Calculated properties

Cs4TlBr5 in I4 was studied in PBEsol, where its B0 equals 13 GPa.
Within r²SCAN, tetragonal titanium rhodium nickel boride TiRh2NiB in P4/mmm is found to have a product of resistivity and electron mean free path, averaged over directions of 14.19 10⁻¹⁶ Ω m², a bulk resistivity × MFP, basal plane of 14.70 10⁻¹⁶ Ω m² and a ρλ figure of merit for c-axis transport of 13.28 10⁻¹⁶ Ω m².
trigonal AlB5N6 in P3m1 (+2.25% biaxial strain in the (0001) plane, other dimensions held) was studied in GFN1-xTB (tight binding), where its calculated minimum direct band gap equals 1.205 eV.
Within r²SCAN, thortveitite (Sc2Si2O7) (-2.4% biaxial strain in the (001) plane) is found to have a maximum distance from O to its first-shell neighbors of 1.630 Å and a lattice strain perpendicular to the (001) planes of 2.396 %.
orthorhombic La2LiCuZn4 intermetallic in Amm2 was studied in PBEsol (remark: without LO-TO splitting), where its maximum zone-center phonon frequency (no LO-TO splitting) equals 399 cm⁻¹.
tetragonal Pb3SnSeTe3 in P4/mmm (+3% biaxial strain in the (001) plane, other dimensions held) was studied in optB88-vdW, where its calculated minimum direct band gap equals 0.171 eV.
tetragonal sodium mercury indium telluride Na3Hg2In3Te8 in P-4 was studied in MACE-MPA-0 (machine-learned potential), where its wavenumber of the lowest-lying optical phonon at the Brillouin zone centre (negative if imaginary) equals 20.19 cm⁻¹.
Within r²SCAN, orthorhombic tantalum tungsten vanadium sulfide TaWV2S8 in Pmm2 (+2.4% biaxial strain in the (010) plane) is found to have a net magnetic moment μ of 0.21 Bohr magnetons per atom.